Calculated properties

tetragonal Zr3Cu (space group P4/mmm) by r²SCAN → width of hyperbolic range 0.00 eV, mean interband ε2 from 800 to 2500 nm 55
orthorhombic K2Ag2SnTe4 (space group Fmm2), 119Sn Mössbauer spectrum by r²SCAN+rVV10 → isomer shift against CaSnO3 or SnO2 (Sn) 1.89 mm/s, quadrupole splitting (Sn) -0.07 mm/s, field gradient Vzz (Sn) 0.75 ×10²¹ V/m², field gradient's asymmetry (Sn) 0.72
orthorhombic AgIn8Ga2 (space group Immm) by r²SCAN → unscreened plasma energy of free electrons 7.62 eV, least unscreened plasma energy over polarisations 7.48 eV, lowest plasmon 11.33 eV, plasmonic quality −ε1/ε2 at 633 nm 2.3, sunlight absorbed by an opaque piece 11 %, daylight through a 10 nm film 14 %
orthorhombic Bi2InO5 (space group Pnma) by r²SCAN → electrons per atom (filled shells, Bi 6s) 1.6, band centre from the Fermi level (filled shells, Bi 6s) -8.95 eV, electrons per atom (filled shells, Bi 6p) 1.3, band centre from the Fermi level (filled shells, Bi 6p) -4.48 eV, electrons per atom (filled shells, In 5s) 0.6, band centre from the Fermi level (filled shells, In 5s) -5.64 eV
WPd2Cu (space group P4/mmm) by r²SCAN → absorption of a small sphere in water (400 to 700 nm) 11 μm²/μm³, absorption of a small sphere in water (700 to 1350 nm) 4.3 μm²/μm³
triclinic Cs7Ca4(N3)15 (space group P-1) by r²SCAN → electron effective mass 5.20 m_e
monoclinic Ba8Ag2Zn (space group C2/m) by r²SCAN → elastic constant (C46) 1.5 GPa
La2Pd2Ge3 (space group Cmcm) by r²SCAN → unscreened plasma energy of free electrons 2.32 eV, least unscreened plasma energy over polarisations 1.76 eV, lowest plasmon 13.62 eV, sunlight absorbed by an opaque piece 49 %, daylight through a 10 nm film 23 %, width of hyperbolic range 0.00 eV
triclinic C17H14CuN5S (space group P-1) by r²SCAN+rVV10 → bulk over shear modulus 2.71, longitudinal sound speed 3.61 km/s, transverse sound speed 1.79 km/s, mean sound speed 2.01 km/s, Debye temperature 275 K, minimum lattice thermal conductivity 0.84 W/(m K)
tetragonal Nb2Co2Pd (space group P4/mbm) by r²SCAN → bulk modulus 198 GPa
monoclinic Tc2O5 (space group C2/c) by r²SCAN → states at the Fermi level 0.50 per eV per atom
trigonal Ti6Sn2C (space group P-3m1) by r²SCAN → interband ε2 (0.5 eV) 85, interband ε2 (0.75 eV) 44, interband ε2 (1 eV) 39, interband ε2 (1.25 eV) 31, interband ε2 (1.5 eV) 21, interband ε2 (2 eV) 14
orthorhombic Ba2PtH6 (space group Cmce) by GW (G0W0 from r²SCAN) → calculated least direct gap 3.07 eV, quasiparticle weight at valence top 0.76, quasiparticle weight at conduction bottom 0.80, calculated band gap with spin-orbit coupling 2.95 eV, calculated least direct gap with spin-orbit coupling 2.97 eV
orthorhombic MnTe (space group Pnma) by r²SCAN+rVV10 shifted to the HSE06 gap → onset of direct absorption at 1 per μm 2.94 eV, calculated onset above band gap 0.16 eV, onset of direct absorption at 10 per μm 3.16 eV, direct absorption at 589 nm 0.00 per μm, efficiency of an ideal solar cell 0.5 μm thick by direct absorption 5.6 %
orthorhombic Ca2Pd2ZnGa (space group Ibam) by r²SCAN → plasma frequency 4.32 eV, rms Fermi velocity 5.57 ×10⁵ m/s, resistivity times mean free path 16.5 ×10⁻¹⁶ Ω m², lowest plasma frequency 2.30 eV, highest plasma frequency 5.05 eV, resistivity times mean free path along best axis 12.4 ×10⁻¹⁶ Ω m²
tetragonal Ir5Zn2SiB2 (space group P4/mbm) by r²SCAN → states at the Fermi level 0.12 per eV per atom
tetragonal BaPt2S3 (space group P4_12_12) by r²SCAN → electrons per atom (filled shells, Ba 5p) 6.0, band centre from the valence band top (filled shells, Ba 5p) -12.70 eV, electrons per atom (filled shells, Pt 5d) 8.7, band centre from the valence band top (filled shells, Pt 5d) -2.64 eV, electrons per atom (filled shells, S 3p) 4.7, band centre from the valence band top (filled shells, S 3p) -3.32 eV
monoclinic Rb6I3Br2Cl (space group C2/m) by r²SCAN+rVV10 → distance to the next valence band 0.00 eV
monoclinic Sc2Br2Cl (space group C2/m) by r²SCAN+rVV10 → electron mass (along b) 1.6 m_e, electron mass (at 15° from c) 3.7 m_e, electron mass (at 15° from the normal to the bc plane) 5.3 m_e
PrMoO4 (space group C2/c) by r²SCAN+U → distance to the next valence band of its spin 0.04 eV
rhombohedral Cd4MnS5 (space group R3m) by r²SCAN+rVV10 → nearest neighbours (Mn–S) 2.40 Å, nearest neighbours (Cd–S) 2.52 Å
tetragonal SmPdSb2 (space group P4/nmm) by r²SCAN → electrons per atom (filled shells, Sm 5d) 2.2, band centre from the Fermi level (filled shells, Sm 5d) -2.57 eV, electrons per atom (filled shells, Pd 4d) 9.4, band centre from the Fermi level (filled shells, Pd 4d) -3.26 eV, electrons per atom (filled shells, Sb 5s) 1.6, band centre from the Fermi level (filled shells, Sb 5s) -9.54 eV
monoclinic YbThSi2O7 (space group C2) by r²SCAN shifted to the HSE06 gap → calculated onset above band gap 0.12 eV, onset of direct absorption at 10 per μm 2.49 eV, direct absorption at 589 nm 7.1 per μm, efficiency of an ideal solar cell 0.5 μm thick by direct absorption 23.6 %
orthorhombic CuZrSnS4 (space group Imma) by HSE → calculated band gap with spin-orbit coupling 0.00 eV